{"formula": "Ag3InCu2Sn2", "sg": "Amm2", "xc": "GGA-PBEsol", "volume per atom [Å^3/atom]": 18.0}
{"formula": "AgYScAl", "sg": "F-43m", "xc": "r2SCAN meta-GGA", "crystal density [g/cm3]": 5.062, "average nearest-neighbor distance ⟨d_NN⟩ [Å]": 3.059, "cell parameter a [Å]": 7.065, "average distance from the Ag site to its 8 nearest neighbors [Å]": 3.059}
{"formula": "Pb3CdS2Se2", "sg": "R3m", "xc": "PET-OMat-S (machine-learned potential)", "elastic stiffness constant C44 [GPa]": 23.82, "ν_H": 0.340, "longitudinal sound speed in the polycrystalline material [km s⁻¹]": 3.183, "speed of sound (shear waves, polycrystal) [km s⁻¹]": 1.569, "elastic Debye temperature θ_D [K]": 175.2}
{"formula": "B3P2Sb", "sg": "Imm2", "xc": "DFT-LDA", "volume per atom [Å^3/atom]": 13.1}
{"formula": "WMoIrNi", "sg": "Pmmm", "xc": "SevenNet-l3i5 (machine-learned potential)", "formation energy per atom [eV per atom]": -0.17}
{"formula": "chalcopyrite-type CuPN2", "case": "-2.4% biaxial strain in the (110) plane, other dimensions held", "xc": "GGA-PBEsol", "total energy per atom referenced to zero strain [meV atom⁻¹]": 19.77, "average in-plane normal stress (+ tensile, − compressive) [GPa]": -14.70}
{"formula": "RhGe2", "sg": "Fm-3m", "case": "on the lattice of RhSn2", "xc": "LDA (VWN)", "density of states within about 0.2 eV of the Fermi energy [states/eV per atom]": 0.536, "⟨v_F⟩ [10⁵ m/s]": 6.291}
{"formula": "EuIrGe2", "sg": "R-3m", "xc": "HSE06 hybrid DFT", "elastic Debye temperature θ_D [K]": 228.6}
{"formula": "In3PSb2", "sg": "Pmm2", "xc": "DFT-LDA", "remark": "doubtful: it includes the strain energy of another functional's geometry", "formation energy per atom [eV per atom]": -0.10}
{"formula": "La2NiSn3", "sg": "Pmm2", "xc": "BEEF-vdW", "formation energy per atom [eV per atom]": -0.60}
{"formula": "LuRhPtAu", "sg": "Pmmm", "xc": "HSE06 hybrid DFT", "remark": "without LO-TO splitting", "highest Γ-point phonon frequency [cm⁻¹]": 168}
{"formula": "InAlAsSb", "sg": "P222_1", "xc": "r2SCAN meta-GGA", "calculated direct gap E_g,dir [eV]": 0.586}
{"formula": "Sc3HfZr2Ir6", "sg": "C2/m", "xc": "HISS", "calculated bandgap [eV]": 0.00}
{"formula": "Sc4GaAlN6", "sg": "Amm2", "xc": "TM", "volume per atom [Å^3/atom]": 10.7}
{"formula": "Nb3IrRu2", "sg": "P4/mmm", "xc": "r2SCAN meta-GGA", "crystal density [g/cm3]": 11.72, "average nearest-neighbor distance ⟨d_NN⟩ [Å]": 2.736, "cell parameter a [Å]": 2.992, "lattice constant c [Å]": 10.65, "average distance from the Ru site to its 12 nearest neighbors [Å]": 2.822}
{"formula": "V5Ag", "sg": "Cmmm", "xc": "GGA-PBEsol", "compression modulus [GPa]": 184}
{"formula": "PoAlGaSe4", "sg": "I-4", "xc": "GGA-PBEsol", "static k value": 15.5}
{"formula": "SrNiPtZn2", "sg": "Cmcm", "xc": "r2SCAN meta-GGA", "crystal density [g/cm3]": 8.481, "average nearest-neighbor distance ⟨d_NN⟩ [Å]": 2.600, "cell parameter a [Å]": 5.959, "cell parameter along the b axis [Å]": 10.45, "lattice constant c [Å]": 5.939, "average distance from the Pt site to its 5 nearest neighbors [Å]": 2.561}
{"formula": "SrCaO2", "sg": "P4/mmm", "case": "on the lattice of CaCdO2", "xc": "evGW0@r2SCAN", "calculated direct gap E_g,dir [eV]": 5.589}
{"formula": "Si3Ge2Sn", "sg": "I-4m2", "case": "at 2 GPa", "xc": "r2SCAN+rVV10", "calculated direct gap E_g,dir [eV]": 0.335}
{"formula": "Cu2IrAg", "sg": "P4/mmm", "xc": "PET-OMAD-S (machine-learned potential)", "elastic stiffness constant C11 [GPa]": 321.2, "elastic stiffness constant C12 [GPa]": 51.67, "elastic stiffness constant C13 [GPa]": 173.2, "elastic stiffness constant C33 [GPa]": 271.7, "elastic stiffness constant C44 [GPa]": 103.3}
{"formula": "CsRbLi2Zn2O4", "sg": "C222", "case": "+1% uniaxial strain along [001]", "xc": "GGA-PBEsol", "volume per atom [Å^3/atom]": 14.4}
{"formula": "K2NiF4-type Ca2SiO4", "case": "+2.4% uniaxial strain along [110]", "xc": "HSE06 hybrid DFT", "calculated direct gap E_g,dir [eV]": 6.943}
{"formula": "Rh7Al", "sg": "Fm-3m", "xc": "GGA-PBEsol", "ν_H": 0.265, "longitudinal sound speed in the polycrystalline material [km s⁻¹]": 6.436, "speed of sound (shear waves, polycrystal) [km s⁻¹]": 3.640, "elastic Debye temperature θ_D [K]": 506.6}
{"formula": "TiRu2IrAl2", "sg": "Cmmm", "xc": "r2SCAN meta-GGA", "remark": "without LO-TO splitting", "highest Γ-point phonon frequency [cm⁻¹]": 363}
{"formula": "KNaBa2Br6", "sg": "R3", "case": "-0.75% biaxial strain in the (0001) plane", "xc": "r2SCAN meta-GGA", "calculated bandgap [eV]": 5.22}
{"formula": "AlAs", "sg": "P4_2/mnm", "case": "-1.2% uniaxial strain along [110]", "xc": "r2SCAN meta-GGA", "total energy per atom referenced to zero strain [meV atom⁻¹]": 0.826, "applied uniaxial stress (σ > 0 for tension) [GPa]": -0.901}
{"formula": "KRb2TlCl6", "sg": "R-3", "xc": "HISS", "calculated direct gap E_g,dir [eV]": 4.570, "hole eff. mass (directional harmonic avg.) [m_0]": 2.272, "G_H [GPa]": 4.60, "polycrystalline Young's modulus (Hill) [GPa]": 12.53, "ν_H": 0.363, "longitudinal sound speed in the polycrystalline material [km s⁻¹]": 2.602}
{"formula": "GaGe2Sb", "sg": "I-42d", "xc": "PET-OMat-S (machine-learned potential)", "volume per atom [Å^3/atom]": 27.2}
{"formula": "Sr2PdPt", "sg": "R3m", "xc": "WC", "density of states within about 0.2 eV of the Fermi energy [states/eV per atom]": 0.677, "⟨v_F⟩ [10⁵ m/s]": 2.506, "G_H [GPa]": 8.78, "polycrystalline Young's modulus (Hill) [GPa]": 24.30, "elastic stiffness constant C11 [GPa]": 86.45, "elastic stiffness constant C12 [GPa]": 53.60}
{"formula": "In2Al3As2Sb3", "sg": "R3m", "xc": "r2SCAN meta-GGA", "formation energy per atom [eV per atom]": -0.33}
{"formula": "Pb3Sn2S3Se2", "sg": "R3m", "case": "at 0.5 GPa", "xc": "r2SCAN meta-GGA", "remark": "doubtful: the cells may differ in a second way, such as a distortion that only some of them made, so their differences needn't come from the stated change", "average nearest-neighbor distance ⟨d_NN⟩ [Å]": 2.953, "min. Se–1NN distance [Å]": 3.023, "distance from selenium to the furthest atom in its first coordination sphere [Å]": 3.033}